r2SCAN+rVV10 run on InN(10-10) surface without adsorbates, reaction NH3(g) → NH2* + H* (dissociative adsorption; NH2 goes to the In atom and H to the N atom) at two bonded surface atoms (bare In and bare N), 1.61 nm² supercell finished: N-In bond length of the newly formed bond in the product = 2.24 Å, H-N bond length of the newly formed bond in the product = 1.02 Å